{"compound": "tetragonal Ti4Pt5Zn", "space_group": "P4/mmm", "method": "PBEsol", "density of states within about 0.2 eV of the Fermi level [states/eV per atom]": 0.866, "shear modulus (Hill average) [GPa]": 92.04, "Young's modulus (Hill average) [GPa]": 241.6, "elastic constant C11 [GPa]": 352.8, "elastic constant C12 [GPa]": 124.3, "elastic constant C13 [GPa]": 162.3}